[vdW-DF3-opt1] Y3NiZn2Al3 (P-62m), -1% uniaxial strain along [0001]: DOS within ~0.2 eV of EF = 0.682 states/eV per atom, E_strain = 0.104 meV per atom, tension-positive uniaxial stress = -0.303 GPa
[r2SCAN meta-GGA] CuLa2Sn6 (Amm2), +3% (001) biaxial strain: DOS within ~0.2 eV of EF = 0.303 states/eV per atom, E_strain = 17.17 meV per atom, average of the two in-plane principal stresses (tension taken as positive) = 3.292 GPa
[r2SCAN meta-GGA] Ru2BiO6 (P-31m), +3% biaxial strain in the (0001) plane (remark: doubtful: the average over energy may be far from the value at the Fermi level itself, and can even change the other way): DOS within ~0.2 eV of EF = 0.749 states/eV per atom
[HSEsol] tetra-auricupride (AuCu): DOS within ~0.2 eV of EF = 0.239 states/eV per atom
[DFT (PBEsol)] Hf3Ir (Pm-3n): DOS within ~0.2 eV of EF = 1.137 states/eV per atom
[DFT-LDA] RhSe2Tl (R-3m), constrained to the KRhSe2 lattice: DOS within ~0.2 eV of EF = 0.462 states/eV per atom, mean magnitude of the group velocity on the Fermi surface = 3.715 10⁵ m/s
[HSE06 hybrid DFT] AgMgPt4 (F-43m) (remark: doubtful): DOS within ~0.2 eV of EF = 0.369 states/eV per atom
[TM] YPdHg (P-62m), on the lattice of YPdTl: DOS within ~0.2 eV of EF = 0.791 states/eV per atom
[r²SCAN+SOC] CaO6Ru2Sr (P4/mmm): DOS within ~0.2 eV of EF = 0.227 states/eV per atom, maximum site-projected spin moment = 1.471 μB, largest magnitude of the atomic orbital moment μL = 0.009 μB
[HSE06 hybrid DFT] GaHf4InN2 (P-6m2): DOS within ~0.2 eV of EF = 0.231 states/eV per atom
[DFT (PBEsol)] CrSb2Zr6 (P-62m), uniaxially strained by -0.5% along [1-100]: DOS within ~0.2 eV of EF = 0.892 states/eV per atom, E_strain = 0.179 meV per atom, tension-positive uniaxial stress = -0.557 GPa
[DFT (PBEsol)] Ag5Ni (Cmmm): DOS within ~0.2 eV of EF = 0.373 states/eV per atom
[DFT (PBEsol)] Ni5AgSe (P4/mmm): DOS within ~0.2 eV of EF = 0.930 states/eV per atom, G_VRH = 53.66 GPa, Young's modulus E in the Hill approximation = 146.3 GPa, C11 = 219.4 GPa, C12 = 164.2 GPa, C13 = 153.3 GPa
[DFT (PBEsol)] FeCoNi2 (I4/mmm), +2.4% biaxial strain in the (001) plane: DOS within ~0.2 eV of EF = 0.788 states/eV per atom, mean magnitude of the group velocity on the Fermi surface = 3.010 10⁵ m/s, DOS spin polarization near EF = -61.69 %, maximum site-projected spin moment = 2.744 μB, E_strain = 11.46 meV per atom, average of the two in-plane principal stresses (tension taken as positive) = 7.050 GPa
[DFT (PBEsol)] Ga2Y (P6/mmm): DOS within ~0.2 eV of EF = 0.414 states/eV per atom, mean magnitude of the group velocity on the Fermi surface = 6.365 10⁵ m/s
[vdW-DF3-opt2] HfSnPtSe6 (P3m1), on the lattice of HfSnPtS6: DOS within ~0.2 eV of EF = 0.157 states/eV per atom
[DFT-LDA] NiSi3TiV (Amm2), constrained to the TiNbNiSi3 lattice: DOS within ~0.2 eV of EF = 0.728 states/eV per atom
[optPBE-vdW] C3La2W2 (C2/m): DOS within ~0.2 eV of EF = 0.397 states/eV per atom
[DFT-LDA] PtAu5 (P-62m): DOS within ~0.2 eV of EF = 0.339 states/eV per atom
[DFT (PBEsol)] Cd3HgTe4 (Pm-3m): DOS within ~0.2 eV of EF = 0.459 states/eV per atom
[DFT (PBEsol)] GdP2Pd2 (I4/mmm), constrained to the GdNi2P2 lattice: DOS within ~0.2 eV of EF = 0.285 states/eV per atom, DOS spin polarization near EF = -6.33 %, maximum site-projected spin moment = 6.722 μB
[rVV10] AlIr4Mn2Tl (P4/mmm) (remark: not the ground state): DOS within ~0.2 eV of EF = 0.588 states/eV per atom, DOS spin polarization near EF = 34.46 %, G_VRH = 81.30 GPa, Young's modulus E in the Hill approximation = 213.3 GPa, C11 = 287.3 GPa, C12 = 115.0 GPa
[DFT (PBEsol)] GaPd2Sc3Sn3 (P-6), constrained to the Sc3Pd2Al3Ga lattice: DOS within ~0.2 eV of EF = 0.401 states/eV per atom
[OFR2] WMo5N3 (P3m1), +3% biaxial strain in the (0001) plane, other dimensions held: DOS within ~0.2 eV of EF = 0.612 states/eV per atom
[DFT (PBEsol)] Nb4Ru5Ta (P2/m), uniaxially strained by +0.8% along [001]: DOS within ~0.2 eV of EF = 0.659 states/eV per atom, tension-positive uniaxial stress = 1.984 GPa
[MS2] GePbSi (P-3m1), constrained to the SnGeSi lattice: DOS within ~0.2 eV of EF = 0.366 states/eV per atom
[rev-vdW-DF2] O2Rh (R-3m), constrained to the CoO2 lattice: DOS within ~0.2 eV of EF = 1.038 states/eV per atom, mean magnitude of the group velocity on the Fermi surface = 1.360 10⁵ m/s, DOS spin polarization near EF = -17.72 %, maximum site-projected spin moment = 0.432 μB
[TASK] LaRu2SiP (I4mm), on the lattice of SrRu2SiP: DOS within ~0.2 eV of EF = 0.400 states/eV per atom
[r²SCAN+SOC] SiTa2 (I4/mcm), uniaxially strained by +1.6% along [110]: DOS within ~0.2 eV of EF = 0.411 states/eV per atom, E_strain = 4.314 meV per atom, tension-positive uniaxial stress = 5.372 GPa
[AM05] Cd3V (Pm-3m) (remark: not the ground state): DOS within ~0.2 eV of EF = 1.023 states/eV per atom, mean magnitude of the group velocity on the Fermi surface = 2.940 10⁵ m/s, DOS spin polarization near EF = 26.81 %, maximum site-projected spin moment = 2.481 μB
[r2SCAN meta-GGA] TaRu (P4/mmm), +1.5% uniaxial strain along [001]: DOS within ~0.2 eV of EF = 0.930 states/eV per atom, mean magnitude of the group velocity on the Fermi surface = 5.193 10⁵ m/s, E_strain = 2.179 meV per atom, tension-positive uniaxial stress = 3.008 GPa
[BEEF-vdW] Co3O6Rb (C2/m), +2% (010) biaxial strain: DOS within ~0.2 eV of EF = 0.654 states/eV per atom, DOS spin polarization near EF = -92.40 %, maximum site-projected spin moment = 0.536 μB